Calculations on orthorhombic WMoN$_2$ [Pmm2, orthorhombic] (+1.5% uniaxial deformation along [010]) with r2SCAN+rVV10 yield a volume of 10.2 Å³ per atom.

Calculations on a two-dimensional (2D) nanosheet of HfSTe (cell parameters taken from MoSTe) with PBE (remark: doubtful) yield a work function of 5.15 eV.

Calculations on C15 Laves phase BaPd$_2$ [Fd-3m, cubic] with PBE yield a volume of 22.1 Å³ per atom.

Calculations on anti-K2NiF4-type Ba$_4$As$_2$O (+0.8% (100) biaxial strain) with HSE06@PBE yield a calculated band gap of 1.26 eV.